triclinic Mn11Cu7O24 [P1] was studied in r2SCAN+U, where its formation energy from the elements equals -1.58 eV atom⁻¹.
monoclinic BiY6Sb5 [C2/m] was studied in r2SCAN+rVV10, where its formation energy from the elements equals -1.36 eV atom⁻¹.